Computed values

## Pt₂CuZn (R3̄m), neutral Zn vacancy (V_Zn), 36-atom supercell
r2SCAN meta-GGA results
average outward relaxation of the first-neighbor shell around the defect: -0.044 Å
greatest distance moved by any host atom: 0.096 Å

## NiCo₂Ge₂ (P6̄m2), (112̄0) surface, 7.7 Å thin film
DFT-LDA results
remark: not the ground state; doubtful: it includes the strain energy of another functional's geometry
γ_surf: 1.8 J/m2

## RhCu₇ (Fm3̄m), neutral N interstitial (Nᵢ), 32-atom supercell
DFT (PBEsol) results
electronic DOS in a window of about ±0.4 eV centered on the Fermi energy: 0.399 states/eV per atom

## BaIr₂Sn₂ (Fddd), (010) surface, 11.5 Å thin film
HSE06 hybrid DFT results
calculated Eg: 0.0 eV